Calculated properties

YRhAu2 intermetallic (I-4m2), (100)-oriented surface, 12.5 Å thick film by LDA => work function Φ 4.19 eV
PtZn3 intermetallic (I4/mmm), (100)-oriented surface, 5.6 Å thick film by HSE => work function Φ 4.44 eV
ordered Ta0.8Nb0.2 (I4/m), (001)-oriented surface, 6.6 Å thick film by HISS => work function Φ 3.84 eV
LuLaO2 (R-3m), (11-20) surface, 8.4 Å film by SG4 => work function Φ 2.85 eV